DFT results

Task: estimate the ωB97M-V//ωB97X-D3(BJ) result for the gas-phase dissociation TeCl(NHMe)⁺ → Te(NHMe) + Cl⁺ (remark: not checked against measurements).
Answer: ΔE of dissociation at 0 K 7.62 eV